{"formula": "half-Heusler NbIrGe", "xc": "rSCAN", "formation energy [eV/atom]": -0.72}